DFT results

formula & system & theory & remark & highest phonon wavenumber at q = 0 (without LO–TO splitting) [cm-1] \\
\hline
AlCl3 & two-dimensional crystal, both in-plane lattice constants changed by +3% & PW91 & without LO-TO splitting & 460 \\